When Cd₅OS₄ (I4̄, tetragonal) is calculated with DFT-HSE06, the calculated band gap Eg is 1.72 eV.
When a (0001) slab of calcium aluminum germanide (CaAl₂Ge₂) (P3̄m1, trigonal) is calculated with the study of adsorption in HSE06+D4 (starting from r²SCAN's structures), the HSE06+D4 adsorption energy of oxygen is 0.34 eV.
When thulium nickel silicide (Tm₃Ni₆Si₂) (Im3̄m, cubic) is calculated with DFT-r2SCAN, the bulk modulus K is 137 GPa.
We ran DFT-r2SCAN on barium copper scandium sulfide (BaCuScS₃) (Cmcm, orthorhombic) and found that its mean atomic volume is 21.4 Å³/atom.